OFR2 predicts that Zr6NiGa2 [#189] has a mean density of states in a window of roughly ±0.4 eV centred on E_F of 1.066 states/eV per atom.
LDA gives CaNi4O8 [#166] a mean density of states in a window of roughly ±0.4 eV centred on E_F of 0.614 states/eV per atom, a DOS spin polarization near E_F of 29.99 % and a highest spin moment of any atom of 1.173 μB.
PBEsol gives Cr2MoRh9 [#164] a mean density of states in a window of roughly ±0.4 eV centred on E_F of 0.929 states/eV per atom, a DOS spin polarization near E_F of 32.99 % and a highest spin moment of any atom of 1.965 μB.
rev-vdW-DF2 gives W5RuN6 [#187] a mean density of states in a window of roughly ±0.4 eV centred on E_F of 0.540 states/eV per atom.